Calculated properties

Calculations on a single Cu adatom at a close-packed step, with W in every second site of its edge, of Cu(100) with transition-state theory on RPBE with PBEsol's prefactor (remark: the same calculation in r2SCAN+rVV10 missed its lab check on barriers; the added element's arrangement is assumed) yield an intralayer hop rate per path on the terrace, 25 °C of 2800 s⁻¹, an intralayer hop rate per path on the terrace, 100 °C of 190000 s⁻¹, an intralayer hop rate per path on the terrace, 250 °C of 2.4e+07 s⁻¹ and an intralayer hop rate per path on the terrace, 400 °C of 3.4e+08 s⁻¹.